- asymmetric Σ17 GB (1 -5 5)∥(-7 -1 1) in bcc Mo, θ = 61.9°, with C on an interstitial site, MLFF-screened site, rank 1 out of 64 counting from the most stable, areal solute concentration 0.71 atoms/nm²: r²SCAN shortest C-Mo distance 2.09 Å, Bader charge of the C solute -1.55 e, Voronoi volume of the C solute 10.4 Å³